Calculated properties

ZnPtMg [#63]; r2SCAN meta-GGA; plasma frequency ω_p: 6.89 eV; √⟨v_F²⟩: 9.57 ×10⁵ m/s; ρ_0λ product: 10.5 ×10⁻¹⁶ Ω m²; plasma frequency along the direction where it is lowest: 5.49 eV; plasma frequency along the direction where it is highest: 8.50 eV; resistivity scaling figure of merit ρλ for the best axis: 7.34 ×10⁻¹⁶ Ω m²
MgGa2Ge [P4/mmm]; r2SCAN meta-GGA; plasma frequency ω_p: 10.09 eV; √⟨v_F²⟩: 13.6 ×10⁵ m/s; ρ_0λ product: 6.89 ×10⁻¹⁶ Ω m²; plasma frequency along the direction where it is lowest: 9.67 eV; plasma frequency along the direction where it is highest: 10.89 eV; resistivity scaling figure of merit ρλ for the best axis: 6.05 ×10⁻¹⁶ Ω m²
Sn₆AsSe₃S₂ [#12]; r2SCAN+rVV10; plasma frequency ω_p: 3.63 eV; √⟨v_F²⟩: 6.86 ×10⁵ m/s; ρ_0λ product: 27.0 ×10⁻¹⁶ Ω m²; plasma frequency along the direction where it is lowest: 3.37 eV; plasma frequency along the direction where it is highest: 3.88 eV; resistivity scaling figure of merit ρλ for the best axis: 23.6 ×10⁻¹⁶ Ω m²
SnGa₅Rh₆ [#65]; r2SCAN meta-GGA; plasma frequency ω_p: 5.52 eV; √⟨v_F²⟩: 7.33 ×10⁵ m/s; ρ_0λ product: 12.8 ×10⁻¹⁶ Ω m²; plasma frequency along the direction where it is lowest: 4.72 eV; plasma frequency along the direction where it is highest: 6.78 eV; resistivity scaling figure of merit ρλ for the best axis: 8.20 ×10⁻¹⁶ Ω m²
Bi₂Pt₂Te [#11]; r2SCAN+rVV10; plasma frequency ω_p: 3.49 eV; √⟨v_F²⟩: 5.11 ×10⁵ m/s; ρ_0λ product: 22.6 ×10⁻¹⁶ Ω m²; plasma frequency along the direction where it is lowest: 2.59 eV; plasma frequency along the direction where it is highest: 4.55 eV; resistivity scaling figure of merit ρλ for the best axis: 13.6 ×10⁻¹⁶ Ω m²
Zn₄Ni₁₅Cr [#123]; r2SCAN meta-GGA; plasma frequency ω_p: 3.51 eV; √⟨v_F²⟩: 2.81 ×10⁵ m/s; ρ_0λ product: 14.3 ×10⁻¹⁶ Ω m²; plasma frequency along the direction where it is lowest: 2.43 eV; plasma frequency along the direction where it is highest: 3.94 eV; resistivity scaling figure of merit ρλ for the best axis: 11.3 ×10⁻¹⁶ Ω m²
SnPt₃Sb₅ [#10]; r2SCAN meta-GGA; plasma frequency ω_p: 3.29 eV; √⟨v_F²⟩: 6.61 ×10⁵ m/s; ρ_0λ product: 31.8 ×10⁻¹⁶ Ω m²; plasma frequency along the direction where it is lowest: 2.36 eV; plasma frequency along the direction where it is highest: 4.23 eV; resistivity scaling figure of merit ρλ for the best axis: 19.7 ×10⁻¹⁶ Ω m²
Sn₄IrRhEu₂ [#38]; r2SCAN meta-GGA; plasma frequency ω_p: 3.46 eV; √⟨v_F²⟩: 4.47 ×10⁵ m/s; ρ_0λ product: 20.7 ×10⁻¹⁶ Ω m²; plasma frequency along the direction where it is lowest: 2.88 eV; plasma frequency along the direction where it is highest: 4.16 eV; resistivity scaling figure of merit ρλ for the best axis: 14.5 ×10⁻¹⁶ Ω m²
Mg2IrPt [Fm-3m]; r2SCAN meta-GGA; plasma frequency ω_p: 7.10 eV; √⟨v_F²⟩: 9.73 ×10⁵ m/s; ρ_0λ product: 9.80 ×10⁻¹⁶ Ω m²
Au₄SrSi [#63]; r2SCAN meta-GGA; plasma frequency ω_p: 3.55 eV; √⟨v_F²⟩: 5.76 ×10⁵ m/s; ρ_0λ product: 25.0 ×10⁻¹⁶ Ω m²; plasma frequency along the direction where it is lowest: 2.63 eV; plasma frequency along the direction where it is highest: 4.61 eV; resistivity scaling figure of merit ρλ for the best axis: 16.2 ×10⁻¹⁶ Ω m²
Cu2AuZn [P4/mmm]; r2SCAN meta-GGA; plasma frequency ω_p: 8.55 eV; √⟨v_F²⟩: 11.6 ×10⁵ m/s; ρ_0λ product: 8.00 ×10⁻¹⁶ Ω m²; plasma frequency along the direction where it is lowest: 8.16 eV; plasma frequency along the direction where it is highest: 8.74 eV; resistivity scaling figure of merit ρλ for the best axis: 7.85 ×10⁻¹⁶ Ω m²
ULi₂S₃ [#12]; r2SCAN meta-GGA; plasma frequency ω_p: 0.52 eV; √⟨v_F²⟩: 1.24 ×10⁵ m/s; ρ_0λ product: 244 ×10⁻¹⁶ Ω m²; plasma frequency along the direction where it is lowest: 0.24 eV; plasma frequency along the direction where it is highest: 0.77 eV; resistivity scaling figure of merit ρλ for the best axis: 123 ×10⁻¹⁶ Ω m²
Sn₂Ru₂Mg [#127]; r2SCAN meta-GGA; plasma frequency ω_p: 3.79 eV; √⟨v_F²⟩: 5.24 ×10⁵ m/s; ρ_0λ product: 18.5 ×10⁻¹⁶ Ω m²; plasma frequency along the direction where it is lowest: 3.51 eV; plasma frequency along the direction where it is highest: 4.31 eV; resistivity scaling figure of merit ρλ for the best axis: 14.1 ×10⁻¹⁶ Ω m²
In₃Ba₂Ge [#8]; r2SCAN meta-GGA; plasma frequency ω_p: 2.51 eV; √⟨v_F²⟩: 4.44 ×10⁵ m/s; ρ_0λ product: 36.2 ×10⁻¹⁶ Ω m²; plasma frequency along the direction where it is lowest: 1.85 eV; plasma frequency along the direction where it is highest: 3.11 eV; resistivity scaling figure of merit ρλ for the best axis: 25.3 ×10⁻¹⁶ Ω m²
InNi₂Mg [#194]; r2SCAN meta-GGA; plasma frequency ω_p: 5.67 eV; √⟨v_F²⟩: 5.49 ×10⁵ m/s; ρ_0λ product: 8.86 ×10⁻¹⁶ Ω m²; plasma frequency along the direction where it is lowest: 5.18 eV; plasma frequency along the direction where it is highest: 6.54 eV; resistivity scaling figure of merit ρλ for the best axis: 6.47 ×10⁻¹⁶ Ω m²
Pt₂Pd₃Sr₈ [#65]; r2SCAN meta-GGA; plasma frequency ω_p: 1.58 eV; √⟨v_F²⟩: 4.58 ×10⁵ m/s; ρ_0λ product: 94.0 ×10⁻¹⁶ Ω m²; plasma frequency along the direction where it is lowest: 1.54 eV; plasma frequency along the direction where it is highest: 1.64 eV; resistivity scaling figure of merit ρλ for the best axis: 89.8 ×10⁻¹⁶ Ω m²